Simulation summary

Q: What does r2SCAN give for N3Si2Y in Pnna, No. 52?
A: The atomic volume is 12.8 Å³/atom.